First-principles data

## In2AlN2Sb (P3m1, no. 156)
r2SCAN+SOC results
volume: 18.8 Å³/atom

## Pd-Au-In compound PdAu2In (P4/mmm, no. 123)
PET-OMAD-S (machine-learned potential) results
shear modulus (Hill average): 30.02 GPa
Young's modulus (Hill average): 84.28 GPa
elastic constant C11: 176.5 GPa
elastic constant C12: 137.2 GPa
elastic constant C13: 128.9 GPa
elastic constant C33: 171.2 GPa

## BeCd3Se2Te2 (Pmm2, no. 25)
HSE06 results
lowest optical phonon at the zone centre (negative if imaginary): 32.63 cm⁻¹

## Ta-V-Nb-Ru compound TaVNbRu (P4mm, no. 99)
optB88-vdW results
density of states within about 0.2 eV of the Fermi level: 0.716 states/eV per atom
mean Fermi velocity: 3.882 10⁵ m/s

## Mn-Pt compound MnPt5 (P4/mmm, no. 123)
PBEsol results
remark: not the ground state
elastic constant C13: 201.4 GPa
elastic constant C33: 328.9 GPa
elastic constant C44: 85.17 GPa
largest spin moment on one atom: 3.483 μB
Poisson's ratio (Hill average): 0.358
longitudinal speed of sound in a polycrystal: 4.224 km/s

## Nb-Ag-Co-Ni compound NbAgCoNi3 (R3m, no. 160)
BEEF-vdW results
volume: 12.9 Å³/atom

## 4H-SiC
PBEsol results
lowest optical phonon at the zone centre (negative if imaginary): 187.8 cm⁻¹

## ZrSHCl (R3m, no. 160)
LDA results
calculated band gap: 2.03 eV

## GeSi5 (I-4m2, no. 119), uniaxially strained by -3% along [110]
PBEsol results
lowest optical phonon at the zone centre (negative if imaginary): 102.7 cm⁻¹
mean lattice thermal conductivity at 300 K: 53.74 W/(m K)
lattice thermal conductivity across the c axis at 300 K: 58.83 W/(m K)
mean lattice thermal conductivity at 300 K with a single isotope of each element: 58.59 W/(m K)

## In6N2P3As (P3m1, no. 156)
HSE06 results
calculated band gap: 0.00 eV

## CsRbK2ZnSb2 (R3m, no. 160)
PET-OMat-S (machine-learned potential) results
shear modulus (Hill average): 2.68 GPa
Young's modulus (Hill average): 7.41 GPa
elastic constant C11: 18.37 GPa
elastic constant C12: 5.32 GPa
elastic constant C13: 6.06 GPa
elastic constant C33: 22.92 GPa

## ordered Ga0.5Al0.5P0.5As0.5 (R3m, no. 160)
SCAN0 results
volume: 21.2 Å³/atom